DFT results

Compound; Symmetry; Method; Interband ε2 (3 eV); Interband ε2 (5 eV)
orthorhombic YAu2Zn4; Cmmm, orthorhombic; r²SCAN; 12; 4.6
Rb2TlSb2; C2/m; r2SCAN+rVV10; 11; 5.1
tetragonal RhHg2; P4/mmm, tetragonal; r²SCAN; 8.8; 8.4
monoclinic Sc3InSn2; C2/c, monoclinic; r²SCAN; 14; 10